Calculated properties

We ran r²SCAN on Sc3GaAl2N6 [Cm] (-1.6% uniaxial strain along [001]) and found that its d_max from Sc to its first coordination shell is 2.455 angstrom and its mean transverse strain ε_trans is 0.387 %.
We ran HSE on SrZrSeO6 [P312] and found that its calculated energy band gap is 3.9 eV.
We ran PBEsol+SOC on CaLaSe2 [P4/mmm] (+0.75% equibiaxial strain in (001)) and found that its mean atomic volume is 27 Å³/atom.
We ran r2SCANh on Be3Zn3S4Te2 [P3m1] and found that its calculated Eg (direct) is 2.425 eV.
When HfSTe [F-43m] is calculated with r²SCAN, the bulk modulus B is 40 GPa.
When Ti2Se3 [R-3m] (+2% uniaxial strain along [11-20], other dimensions held) is calculated with HSE, the calculated energy band gap is 0.0 eV.
We ran OFR2 on Tl2TeCl4Br2 [I4/mmm] and found that its calculated energy band gap is 2.1 eV.
We ran PBEsol+DMFT on ZrRuCo4 [F-43m] (+2% equibiaxial strain in (001)) and found that its largest paramagnetic-state d-shell local moment at long times is 0.603 Bohr magnetons, its max. d-shell μ_inst is 1.570 Bohr magnetons and its mass enhancement factor is 1.808.